{"formula": "Si", "case": "substitutional In impurity (In_Si), charge 0, spin 1/2, about Cs symmetry, nucleus: Si with 4 Si at 2.35 to 2.36 Å, 6.14 Å from the atom with the most spin, mean of 2 alike", "xc": "PBEsol on HSE06 geometries", "remark": "the cell is far too small for this state", "Voronoi atomic spin population ρ [electrons]": 0.017}